crystal, system, functional, remark, result
TMS-functionalized α-cristobalite SiO2(101) with 2.4 O-TMS and 2.4 OH per nm², "Cl atom (in Cl2OS; bonded to S; Cl-S 2.06 Å) of reacted SOCl2 (turned into CH3Cl2OS (with CH3 from the slab, on Si)), coverage 0.61 × 10¹⁴ cm⁻²", PBEsol ΔSCF on r2SCAN+rVV10 geometries, "not checked against measurements; one of several forms of this termination; other products may be lower; less sure, as electrons probably drifted into a level that the hole pulls down", chemical shift ΔEb of the chlorine 2p3/2 binding energy relative to chlorine bonded to sulfur in SOCl2 vapour -1.62 eV
(-111)-oriented monoclinic HfO2 after surface hydroxylation (2.3 × 10¹⁴ terminal and 2.3 × 10¹⁴ bridging OH groups/cm²), "Cl atom (bonded to Hf of the surface) of intact adsorbed SiMe2Cl2, coverage 0.76 × 10¹⁴ cm⁻²", PBEsol ΔSCF on r2SCAN+rVV10 geometries, "not checked against measurements; partly dissociated, with a bond stretched by over 18%; at best metastable, as a reacted form is lower", core-level Cl 2p3/2 binding-energy shift (relative to Cl bonded to Si in gaseous SiMe2Cl2) -2.60 eV
bare bixbyite Y2O3(111), "Cl atom (bonded to 3 Y of the surface) of reacted SiMe3Cl (split into C3H9Si (on O and Y) and Cl (on Y)), coverage 0.52 per nm²", PBEsol ΔSCF on r2SCAN+rVV10 geometries, not checked against measurements; other products may be lower, Cl 2p3/2 XPS chemical shift from Cl bound to Si in gas-phase chlorotrimethylsilane (TMSCl) -2.07 eV
hydroxylated wz-ZnO(0001) (5.6 μ-OH nm⁻²), "Cl atom (bonded to B, and to Zn of the surface; one of 2 alike) of intact adsorbed BCl3, coverage 0.92 × 10¹⁴ cm⁻²", r2SCAN ΔSCF on r2SCAN+rVV10 geometries, "not checked against measurements; the slab has an unscreened polarization field; at best metastable, as a reacted form is lower; a bond of the surface opens", "chemical shift ΔEb of the chlorine 2p3/2 binding energy relative to chlorine bonded to boron in BCl3 vapour -5.17 eV; ΔBE_initial(Cl 2p3/2) vs. Cl bonded to B in BCl3(g) -3.27 eV; Cl 2p3/2 BE shift due to final-state effects, referenced to Cl bound to B in BCl3 vapor -1.90 eV"
adsorbate-free 4H-SiC(11-20) surface, "Cl atom (bonded to Si of the surface) of reacted SiCl4 (split into Cl3Si (on C and Si) and Cl (on Si)), coverage 0.93 × 10¹⁴ cm⁻²", r2SCAN ΔSCF on r2SCAN+rVV10 geometries, not checked against measurements; other products may be lower, "chemical shift ΔEb of the chlorine 2p3/2 binding energy relative to chlorine bonded to silicon in SiCl4 vapour -2.50 eV; ΔBE_initial(Cl 2p3/2) vs. Cl bonded to Si in SiCl4(g) -0.70 eV; Cl 2p3/2 BE shift due to final-state effects, referenced to Cl bound to Si in SiCl4 vapor -1.80 eV"
bare NiAl(110), "Cl atom (bonded to W, and to Al of the surface; Cl-W 2.47 Å, Cl-surface Al 2.34 Å; one of 2 alike) of intact adsorbed WCl6, coverage 1.08 per nm²", PBEsol ΔSCF on r2SCAN+rVV10 geometries, "not checked against measurements; partly dissociated, with a bond stretched by over 18%; may be in another magnetic state; at best metastable, as a reacted form is lower", Cl 2p3/2 binding energy shift relative to Cl bonded to W in gas-phase WCl6 (work function of the adsorbate-free surface added) -2.06 eV
AlN(0001) with H2O adsorbed on a quarter of the first-layer Al atoms and OH on all the others, "Cl atom (bonded to Al; accepting an H bond from O; one of 3 alike) of intact adsorbed AlCl3, coverage 1.00 × 10¹⁴ cm⁻²", PBEsol ΔSCF on r2SCAN+rVV10 geometries, "not checked against measurements; the slab has an unscreened polarization field; the surface is metastable, as it has a lower form; a bond of the surface opens", chemical shift ΔEb of the chlorine 2p3/2 binding energy relative to chlorine bonded to aluminum in AlCl3 vapour -3.75 eV
bare Pt(111) slab, "Cl atom (in Cl3Si; bonded to Si; one of 2 alike) of reacted SiHCl3 (split into Cl3Si (on Pt) and H (on Pt)), coverage 0.94 × 10¹⁴ cm⁻²", PBEsol ΔSCF on r2SCAN+rVV10 geometries, not checked against measurements; other products may be lower, Cl 2p3/2 binding energy shift relative to Cl bonded to Si in gas-phase SiHCl3 (work function of the adsorbate-free surface added) -1.99 eV
distorted cubic TaN(100) without adsorbates, "Cl atom (bonded to Ta of the surface) of adsorbed atomic Cl, coverage 0.65 × 10¹⁴ cm⁻²", PBEsol ΔSCF on r2SCAN+rVV10 geometries, "not checked against measurements; the thin slab distorts; the surface is metastable, as it has a lower form; the slab is probably too thin, so it may be 0.4 eV off", Cl 2p3/2 binding energy shift relative to Cl bonded to H in gas-phase HCl (work function of the adsorbate-free surface added) -5.47 eV
bare W(110), "Cl atom (in ClTi; bonded to Ti, and to W of the surface) of the adsorbed product of the step TiCl2* → TiCl* + Cl* (earlier: TiCl4 dissociates at its bond to Cl, then the fragment gives Cl to the face), coverage 0.88 per nm²", r2SCAN ΔSCF on r2SCAN+rVV10 geometries, not checked against measurements; the product may have lower forms, "Cl 2p3/2 binding energy shift relative to Cl bonded to Ti in gas-phase TiCl4 (work function of the adsorbate-free surface added) -2.13 eV; Cl 2p3/2 BE shift, initial-state part (adsorbate-free surface WF added, reference: Cl bonded to Ti in gas-phase TiCl4) 0.20 eV; Cl 2p3/2 BE shift due to final-state effects, referenced to Cl bound to Ti in TiCl4 vapor (WF of the adsorbate-free surface added to the BE) -2.33 eV"
bare In0.5Ga0.5As (110) substrate, "Cl atom (bonded to Ga of the surface) of reacted SiH2Cl2 (split into ClH2Si (on As) and Cl (on Ga)), coverage 0.69 × 10¹⁴ cm⁻²", HSE06 ΔSCF on r2SCAN+rVV10 geometries, not checked against measurements; the alloy is an ordered stand-in; other products may be lower, chemical shift ΔEb of the chlorine 2p3/2 binding energy relative to chlorine bonded to silicon in SiH2Cl2 vapour -3.69 eV
Mo(110) with half a monolayer of O adsorbed at three-fold hollows in a (2×1) pattern, "Cl atom (bonded to Ta; Cl-Ta 2.30 Å) of intact adsorbed TaCl5, coverage 0.89 × 10¹⁴ cm⁻²", RPBE ΔSCF on r2SCAN+rVV10 geometries, "not checked against measurements; at best metastable, as a reacted form is lower; a charge-transfer final state, so the main line may lie higher", "ΔEB(Cl 2p3/2) + Φ(adsorbate-free surface), relative to the average over 5 Cl bonded to Ta in gaseous TaCl5 -2.22 eV"
β-Si3N4(0001) with 6.0 OH and 6.0 NH per nm², "Cl atom (bonded to Si; accepting 2 H bonds from O) of intact adsorbed Si2Cl6, coverage 0.67 per nm²", HSE06 ΔSCF on r2SCAN+rVV10 geometries, "not checked against measurements; the surface is metastable, as it has a lower form; partly dissociated, with a bond stretched by over 18%; a bond of the surface opens", chemical shift ΔEb of the chlorine 2p3/2 binding energy relative to chlorine bonded to silicon in Si2Cl6 vapour -2.74 eV
"bare Ge(100), with buckled dimers (p(2×2))", "Cl atom (in Cl3Ti; bonded to Ti; Cl-Ti 2.17 Å) of the adsorbed product of the step TiCl4 → TiCl3* + Cl*, coverage 0.78 per nm²", r2SCAN ΔSCF on r2SCAN+rVV10 geometries, "not checked against measurements; the product may have lower forms; less sure, as electrons probably drifted into a level that the hole pulls down", "chemical shift ΔEb of the chlorine 2p3/2 binding energy relative to chlorine bonded to titanium in TiCl4 vapour -2.56 eV; Cl 2p3/2 BE shift due to final-state effects, referenced to Cl bound to Ti in TiCl4 vapor -2.06 eV"
adsorbate-free β-Ga2O3(010), "Cl atom (bonded to 2 Ga of the surface) of the adsorbed product of the step TiCl4 → TiCl3* + Cl*, coverage 0.73 × 10¹⁴ cm⁻²", PBEsol ΔSCF on r2SCAN+rVV10 geometries, "not checked against measurements; the surface is metastable, as it has a lower form; the product may have lower forms", chemical shift ΔEb of the chlorine 2p3/2 binding energy relative to chlorine bonded to titanium in TiCl4 vapour -0.69 eV
pristine CoSi2(111) terminated by a complete Si–Co–Si triple layer, "Cl atom (bonded to Si and Co of the surface) of reacted MoOCl4 (split into Cl2MoO (on Co and Si), Cl (on Si) and Cl (on Co and Si)), coverage 0.91 × 10¹⁴ cm⁻²", RPBE ΔSCF on r2SCAN+rVV10 geometries, not checked against measurements; other products may be lower, Cl 2p3/2 binding energy shift relative to Cl bonded to Mo in gas-phase MoOCl4 (work function of the adsorbate-free surface added) -1.77 eV